Simulation summary

[r2SCAN] SnCaSiS4 [Pnma, #62]: heat of formation = -1.19 eV/atom
[r2SCAN] rubidium tetrafluoroborate (RbBF4) [F-43m, #216]: heat of formation = -3.20 eV/atom; vs observed: RbBF4 (Pnma): formation enthalpy = -1880 kJ/mol
[r2SCAN] PtRhMgSc [F-43m, #216]: heat of formation = -1.01 eV/atom
[r2SCAN+rVV10] Pa5Bi3Sb [P63/mcm]: heat of formation = -0.33 eV/atom
[r2SCAN] BeCuLi [Imma, #74]: heat of formation = 0.00 eV/atom
[r2SCAN+rVV10] In4Cd5Ag2Se12 [P2_1, #4]: heat of formation = -0.61 eV/atom
[r2SCAN] ZnMgPI [Pna2_1, #33]: heat of formation = -0.68 eV/atom
[r2SCAN] ZnAuMn2 [Fm-3m, #225]: heat of formation = -0.20 eV/atom